First-principles data

At the r2SCAN+rVV10 level, O-covered InP(110) at a coverage of 0.7 O atoms/nm², starting from the clean surface (1.47 nm² cell) (remark: from a provisional projection; this coverage is unstable against its neighbours, or a lower structure was missed) shows a ⟨ICOHP⟩ of O–P bonds, added O bound to 1 P of -11.79 eV and a mean ICOBI per O–P bond, added O with 1 P neighbors of 1.18.